Calculated properties

PBE0-D3(BJ) gives the gas-phase reaction Ni(EtCp)2 → NiH(EtCp) + cyclo[C(CHCH3)CHCHCHCH] (remark: not checked against measurements) an enthalpy change for the reaction at 298 K of 262.9 kJ mol⁻¹ and a reaction entropy ΔS at T = 298 K and p = 1 bar of 200 J/(mol K). r2SCAN+rVV10//rev-vdW-DF2 predicts that Al(CH3CH(CH2)CH3)2Cp adsorbed on the Al/Rh-terminated RhAl(110) surface (remark: the same calculation in rev-vdW-DF2 missed its lab check on binding energies; some starts fell apart, so it may be short-lived) has a ΔG_ads (harmonic approximation, 200 °C, 10 Pa) of -1.43 eV, a ΔG_ads (harmonic approximation, 300 °C, 10 Pa) of -1.10 eV and a ΔG_ads (harmonic approximation, 400 °C, 10 Pa) of -0.77 eV.